- NaTlCO3 (space group C2/m, no. 12): r2SCAN electron density of states mass 0.65 m_e, effective density of conduction states at 300 K 1.3e+19 per cm³, distance to the next conduction band 1.34 eV, hole mass 1.2 m_e, hole density of states mass 4.9 m_e, effective density of valence states at 300 K 2.7e+20 per cm³